Computed values

Calculations on CaPtBi (F-43m, cubic) with r2SCAN yield a plasma energy ħω_p (r2SCAN) of 4.50 eV, a 300 K resistivity of 8-nm-wide square nanowires calculated with the r²SCAN functional of 51.9 μΩ·cm, a Ziman resistivity ρe-ph at T = 77 K (r²SCAN) of 7.71 μΩ·cm, a phonon-limited temperature coefficient of resistivity α (r2SCAN, 300 K) of 0.34 % per K, a τ_Drude (300 K, r2SCAN) of 6.9 fs and a ratio of the largest to the smallest principal resistivity calculated with r2SCAN of 1.
With r2SCAN, we obtain for ScRu6P4 (P-6m2) a plasma energy ħω_p (r2SCAN) of 3.09 eV, a 300 K resistivity of 8-nm-wide square nanowires calculated with the r²SCAN functional of 32.3 μΩ·cm, a Ziman resistivity ρe-ph at T = 77 K (r²SCAN) of 6.40 μΩ·cm, a phonon-limited temperature coefficient of resistivity α (300 K) of 0.381 % per K, a τ_Drude (300 K, r2SCAN) of 10.7 fs and a ratio of the largest to the smallest principal resistivity calculated with r2SCAN of 4.09.
With r2SCAN, we obtain for ThSnPo (I4/mmm, tetragonal) a plasma energy ħω_p (r2SCAN) of 2.80 eV, a 300 K resistivity of 8-nm-wide square nanowires calculated with the r²SCAN functional of 69.9 μΩ·cm, a Ziman resistivity ρe-ph at T = 77 K (r²SCAN) of 5.75 μΩ·cm, a phonon-limited temperature coefficient of resistivity α (r2SCAN, 300 K) of 0.35 % per K, a τ_Drude (300 K, r2SCAN) of 21.8 fs and a ratio of the largest to the smallest principal resistivity calculated with r2SCAN of 5.35.
Calculations on BaPtSb (P-6m2, hexagonal) with r2SCAN yield a plasma energy ħω_p (r2SCAN) of 4.29 eV, a 300 K resistivity of 8-nm-wide square nanowires calculated with the r²SCAN functional of 41.2 μΩ·cm, a Ziman resistivity ρe-ph at T = 77 K (r²SCAN) of 9.79 μΩ·cm, a phonon-limited temperature coefficient of resistivity α (r2SCAN, 300 K) of 0.34 % per K, a τ_Drude (300 K, r2SCAN) of 6.1 fs and a ratio of the largest to the smallest principal resistivity calculated with r2SCAN of 11.88.
Calculations on MgPt5P (P4/mmm, tetragonal) with r2SCAN yield a plasma energy ħω_p (r2SCAN) of 4.45 eV, a 300 K resistivity of 8-nm-wide square nanowires calculated with the r²SCAN functional of 31.0 μΩ·cm, a Ziman resistivity ρe-ph at T = 77 K (r²SCAN) of 2.67 μΩ·cm, a phonon-limited temperature coefficient of resistivity α (300 K) of 0.36 % per K, a τ_Drude (300 K, r2SCAN) of 16.7 fs and a ratio of the largest to the smallest principal resistivity calculated with r2SCAN of 1.02.
With r2SCAN, we obtain for AuCdSb (F-43m, cubic) a plasma energy ħω_p (r2SCAN) of 4.70 eV, a 300 K resistivity of 8-nm-wide square nanowires calculated with the r²SCAN functional of 42.0 μΩ·cm, a Ziman resistivity ρe-ph at T = 77 K (r²SCAN) of 5.46 μΩ·cm, a phonon-limited temperature coefficient of resistivity α (r2SCAN, 300 K) of 0.34 % per K, a τ_Drude (300 K, r2SCAN) of 9.2 fs and a ratio of the largest to the smallest principal resistivity calculated with r2SCAN of 1.
Calculations on LiAl5 (Cmmm, orthorhombic) with r2SCAN yield a plasma energy ħω_p (r2SCAN) of 9.44 eV, a 300 K resistivity of 8-nm-wide square nanowires calculated with the r²SCAN functional of 12.9 μΩ·cm, a Ziman resistivity ρe-ph at T = 77 K (r²SCAN) of 0.53 μΩ·cm, a phonon-limited temperature coefficient of resistivity α (r2SCAN, 300 K) of 0.396 % per K, a τ_Drude (300 K, r2SCAN) of 10.0 fs and a ratio of the resistivity along the least conductive direction to that along the most conductive of 1.25.
With r2SCAN, we obtain for Sc3AsS2 (Immm) a plasma energy ħω_p (r2SCAN) of 5.30 eV, a 300 K resistivity of 8-nm-wide square nanowires calculated with the r²SCAN functional of 31.3 μΩ·cm, a Ziman resistivity ρe-ph at T = 77 K (r²SCAN) of 2.86 μΩ·cm, a phonon-limited temperature coefficient of resistivity α (r2SCAN, 300 K) of 0.376 % per K, a τ_Drude (300 K, r2SCAN) of 7.5 fs and a ratio of the largest to the smallest principal resistivity calculated with r2SCAN of 1.09.
With r2SCAN, we obtain for LaIrSiH (P4/nmm, tetragonal) a plasma energy ħω_p (r2SCAN) of 3.43 eV, a 300 K resistivity of 8-nm-wide square nanowires calculated with the r²SCAN functional of 62.0 μΩ·cm, a Ziman resistivity ρe-ph at T = 77 K (r²SCAN) of 6.66 μΩ·cm, a phonon-limited temperature coefficient of resistivity α (300 K) of 0.40 % per K, a τ_Drude (300 K, r2SCAN) of 9.7 fs and a ratio of the largest to the smallest principal resistivity calculated with r2SCAN of 1.01.
With r2SCAN, we obtain for Zr2N (P4_2/mnm, tetragonal) a plasma energy ħω_p (r2SCAN) of 3.98 eV, a 300 K resistivity of 8-nm-wide square nanowires calculated with the r²SCAN functional of 22.3 μΩ·cm, a Ziman resistivity ρe-ph at T = 77 K (r²SCAN) of 2.71 μΩ·cm, a phonon-limited temperature coefficient of resistivity α (r2SCAN, 300 K) of 0.42 % per K, a τ_Drude (300 K, r2SCAN) of 11.2 fs and a ratio of the resistivity along the least conductive direction to that along the most conductive of 2.82.
Calculations on Re3N (P-6m2) with r2SCAN yield a plasma energy ħω_p (r2SCAN) of 6.25 eV, a 300 K resistivity of 8-nm-wide square nanowires calculated with the r²SCAN functional of 14.7 μΩ·cm, a Ziman resistivity ρe-ph at T = 77 K (r²SCAN) of 1.65 μΩ·cm, a phonon-limited temperature coefficient of resistivity α (r2SCAN, 300 K) of 0.40 % per K, a τ_Drude (300 K, r2SCAN) of 8.7 fs and a ratio of the largest to the smallest principal resistivity calculated with r2SCAN of 1.55.
Calculations on Ti6H (P-31m, trigonal) with r2SCAN yield a plasma energy ħω_p (r2SCAN) of 3.54 eV, a 300 K resistivity of 8-nm-wide square nanowires calculated with the r²SCAN functional of 100.0 μΩ·cm, a Ziman resistivity ρe-ph at T = 77 K (r²SCAN) of 19.32 μΩ·cm, a phonon-limited temperature coefficient of resistivity α (r2SCAN, 300 K) of 0.36 % per K, a τ_Drude (300 K, r2SCAN) of 3.4 fs and a ratio of the resistivity along the least conductive direction to that along the most conductive of 1.45.